Computed values

r2SCAN meta-GGA run on FeIr (C2/m, #12) finished: bulk modulus B = 241 GPa
r²SCAN+U run on Ca2TaMoO6 (C2/m, #12) finished: bulk modulus B = 177 GPa
r2SCAN meta-GGA run on Ni6ZnGa (P4/mmm) finished: bulk modulus B = 198 GPa
r2SCAN meta-GGA run on Zr3PdPt2Al3 (P-62m) finished: bulk modulus B = 160 GPa
r²SCAN+rVV10 run on ordered Mg0.5Zn0.5Te (P3m1, #156) finished: bulk modulus B = 44 GPa
r²SCAN+U run on InGeWO6 (P42nm) finished: bulk modulus B = 236 GPa
r2SCAN meta-GGA run on YRuAl (Pnma, #62) finished: bulk modulus B = 116 GPa
r2SCAN meta-GGA run on SrSO3 (Pnma) finished: bulk modulus B = 62 GPa
r2SCAN meta-GGA run on Mn4Co3 (R-3, #148) finished: bulk modulus B = 170 GPa
r2SCAN meta-GGA run on Ba2MgAg4Ge3 (P-4m2, #115) finished: bulk modulus B = 56 GPa
r²SCAN+rVV10 run on Ni2PdSe6 (C2/m, #12) finished: bulk modulus B = 62 GPa
r2SCAN meta-GGA run on BaRhPdGe2 (I-4m2) finished: bulk modulus B = 60 GPa
r2SCAN meta-GGA run on Mg4Ir7Si6 (Im-3m) finished: bulk modulus B = 189 GPa
r2SCAN meta-GGA run on YbAuSi (Imm2) finished: bulk modulus B = 95 GPa
r2SCAN meta-GGA run on Zr3NiRu2 (P4/mmm, #123) finished: bulk modulus B = 171 GPa
r²SCAN+rVV10 run on tetragonal thallium monoselenide finished: bulk modulus B = 31 GPa; vs experimental value: bulk modulus 26.8 GPa (TlSe type (TlSe I), polycrystal, 298 K, high-pressure X-ray diffraction)
r2SCAN meta-GGA run on Sr2InRuO6 (P21/c, #14) finished: bulk modulus B = 160 GPa
r2SCAN meta-GGA run on Y6Mg5Sb (Cmmm, #65) finished: bulk modulus B = 49 GPa
r2SCAN meta-GGA run on CdBeSe2 (Cm, #8) finished: bulk modulus B = 62 GPa
r2SCAN meta-GGA run on Ti3C2Bi (P63/mmc, #194) finished: bulk modulus B = 144 GPa
r2SCAN meta-GGA run on CoUS3 (Pnma, #62) finished: bulk modulus B = 84 GPa
r2SCAN meta-GGA run on Nb2V3Ir (P63/mmc) finished: bulk modulus B = 229 GPa
r2SCAN meta-GGA run on Ca2Mg3Ir2 (C2/m, #12) finished: bulk modulus B = 63 GPa
r2SCAN meta-GGA run on Rh2Pt3Cu (P4/mmm) finished: bulk modulus B = 245 GPa